Q: What does DFT-r2SCAN give for Cs₂AgO₄N in Pca2₁, #29?
A: The net magnetic moment μ is 0.00 μB per atom.

Q: What does DFT-r2SCAN give for half-Heusler TiFeTe?
A: The mean atomic volume is 16.6 Å3/atom.

Task: estimate the r²SCAN+rVV10 result for BePtSe₃ (beryllium platinum selenide) in R3m, #160.
Answer: ρ 7.51 g/cm³, ΔE vs. competing phases 46 meV/atom, E_coh per atom 4.22 eV atom⁻¹ and density of states at the Fermi level 0.28 per eV per atom

Q: What does DFT-r2SCAN give for the V-Pt-Al compound VPt₂Al₃ in P2₁2₁2₁, #19?
A: The ρ is 9.71 g/cm³, the ΔE vs. competing phases is 155 meV/atom, the E_coh per atom is 5.25 eV atom⁻¹ and the density of states at the Fermi level is 0.33 per eV per atom.